Calculated properties

freestanding nanosheet of polar Pmn2_1-phase HfO₂ with (011) faces and 5 cation layers, Miller indices referred to the 3.4 × 5.1 × 3.8 Å cell, 1 HF per face per 43 Å² surface cell, face labels follow the polarization of the film as cut
functional: PBEsol on r2SCAN+rVV10 geometries
remark: not checked against measurements; the film left that phase as it relaxed, and what it became depends on the search; rough, as the bare film leaves this phase
[E(slab + n HF) − E(bare slab) − n E(HF)]/n: -2.041 eV

(Be, Zr)-codoped w-GaN with Be on 25% and Zr on 25% of cation sites, no applied stress, one SQS realization with cell contents Ga₂₄Be₁₂Zr₁₂N₄₈
functional: LDA
remark: not checked against measurements
piezoelectrically stiffened longitudinal sound velocity along the c axis: 7.07 km/s

silicon grain boundary diffusion in fcc iridium at the Σ9 (221)[11̄0] symmetric tilt GB
functional: RPBE
remark: the same calculation in r2SCAN missed its lab check
migration energy of the Si–vacancy pair on Ir sites along [11̄0]: 1.24 eV
migration energy of the Si–vacancy pair on Ir sites along [114̄]: 1.54 eV
E_m of the Si interstitial/interstitialcy along [11̄0]: 0.88 eV
E_m of the Si interstitial/interstitialcy along [114̄]: 3.64 eV

CH₂CHCHN(CH₂)CH₂ adsorbed on Si-terminated NiSi₂(111) precovered with 7.8 O per nm², lateral cell area: 1.15 nm²
functional: optB88-vdW//rev-vdW-DF2
remark: the same calculation in rev-vdW-DF2 missed its lab check on clean surfaces; the surface itself rearranges; the layer rearranges into a lower form than its reference; an adsorbed state may be short-lived; the search may have missed a lower arrangement of the layer; may include a further rebuilding of the surface
formation energy referenced to gas-phase CH₄, NH₃ and H₂: 5.07 eV
E_ads − E_ads(clean surface), positive if weaker: 0.25 eV

MoBr₂(a) → MoBr(a) + Br(a) on the Mo(110) surface with a preadsorbed bromine density of 6.2 atoms/nm², lateral cell area: 1.12 nm²
functional: optB88-vdW//rev-vdW-DF2
remark: this method puts whole depositions too far uphill; an adsorbed state may be short-lived
energy change of the surface reaction, each species adsorbed on its own: -0.88 eV

dissociation of adsorbed Al(CH₃)₃ into adsorbed Al(CH₃)₂ and CH₃ on the Al/Rh-terminated RhAl(110) surface bearing 5.9 Cl atoms per nm², lateral cell area: 1.01 nm²
functional: RPBE//rev-vdW-DF2
remark: this method puts whole depositions too far uphill; the layer rearranges into a higher form than its reference, and a lower one may exist
energy change of the surface reaction, each species adsorbed on its own: -0.52 eV

ZnS (wurtzite), Ca content 4.17% of cation sites, 0 GPa, one Zn₄₆Ca₂S₄₈ quasirandom supercell, lowest of the unconstrained ferroelectric switching paths found, 48 formula units
functional: r2SCAN
remark: not checked against measurements
switching barrier E_b: 73.4 meV per formula unit

ionizing electron–Mg(OAc)₂ collision in the gas phase that yields the Mg(OAc) cation, a neutral OAc fragment and 2 free electrons
functional: CCSD(T)//ωB97X-D3(BJ)
remark: not checked against measurements
0 K thermochemical threshold energy: 12.40 eV

monoclinic ZrO₂ (P2₁/c, monoclinic), hydrogen–yttrium defect pair (Hᵢ–Y_Zr), charge -1, spin 1/2, about C1 symmetry, nucleus: Zr with 7 O at 2.08 to 2.26 Å, 3.24 Å from the atom with the most spin
functional: HSE06
remark: hardly checked against measurements for such a metal; this charge is never the stable one; the orbital term is left out, and may be large; the isotropic part lacks core polarization
anisotropic component (A∥ − A_iso)/2 of the ⁹¹Zr hyperfine tensor: -6.19 MHz

the gas-phase silylation MoBr4 + SiHCl3 → Mo(SiCl3)Br3 + HBr
functional: ωB97M-V//ωB97X-D3(BJ) (ωB97X-V for some structures)
remark: not checked against measurements
enthalpy of activation at 298 K (triplet pathway, from separated reactants): 149.1 kJ/mol

α-cristobalite SiO2(101) with 4.9 single silanols per nm², band of the O-H stretch of weakly hydrogen-bonded OH bonded to Si (the lower in wavenumber of 2 such; one mode per cell) at the reacting site after the step O-SiMe3* + ZnEt2 → O-ZnEt* + SiMe3Et (earlier: SiMe3(NMe2) binds at O-H and loses NMe2 as HNMe2), 1.6 nm² cell
functional: r2SCAN+rVV10
remark: the product may have lower forms
mean bond length ⟨r⟩ of the stretching bonds: 0.970 Å
Cartesian spring constant between the bonded atoms along the internuclear axis: 46.7 eV/Å²
hydrogen-bonding distance r(H···O): 2.31 Å

cubic Y2O3 (Ia-3), Zr on Y's site next to interstitial H, charge -1, spin 1/2, on the Y site with 6 O at a mean 2.28 Å, about C1 symmetry, nucleus: Y with 6 O at 2.25 to 2.35 Å, 3.78 Å from the atom with the most spin
functional: PBEsol on HSE06 geometries
integrated spin magnetization in the atom's Voronoi volume: 0.069 electrons